First-principles data

Within r²SCAN, In<sub>2</sub>Al<sub>4</sub>P<sub>5</sub>As (#156) is found to have a static dielectric constant of 10.5.